Mn1 P2 Pt1 Y1 [I-4m2, tetragonal] was studied in HSE06 hybrid DFT (remark: doubtful: it includes the strain energy of another functional's geometry), where its E_form equals -0.66 eV per atom.
Within WC, C1 Cr2 Ge1 La1 Si1 [P4mm, tetragonal] (remark: doubtful: it includes the strain energy of another functional's geometry) is found to have an E_form of -0.43 eV per atom.